Calculated properties

With DFT-r2SCAN, we obtain for orthorhombic ordered PbSnSe₁.₂₅S₀.₂₅Te₀.₅ in Fmm2 an alloy formation enthalpy from the Pmm2 parent compounds Pb₂Sn₂S₃Te and Pb₂Sn₂Se₃Te of -1.909 meV/atom.

Calculations on orthorhombic ordered PbSnSe₀.₂₅S₁.₂₅Te₀.₅ in Fmm2 with Hartree-Fock (remark: doubtful: it includes the strain energy of another functional's geometry) yield an alloy formation enthalpy from the Pmm2 parent compounds Pb₂Sn₂S₃Te and Pb₂Sn₂Se₃Te of -0.953 meV/atom.

Calculations on orthorhombic ordered PbSnSeS₀.₅Te₀.₅ in Pmm2 with Hartree-Fock (remark: doubtful: it includes the strain energy of another functional's geometry) yield an alloy formation enthalpy from the Pmm2 parent compounds Pb₂Sn₂S₃Te and Pb₂Sn₂Se₃Te of 6.367 meV/atom.